Computed values

| formula | space group | functional | Pd-4d N(EF) per eV per Pd atom | Au-5d N(EF) per eV per Au atom | Al-3p N(EF) per eV per Al atom |
|---|---|---|---|---|---|
| PdAu2Al6 | Immm, no. 71 | r2SCAN | 0.11 | 0.063 | 0.35 |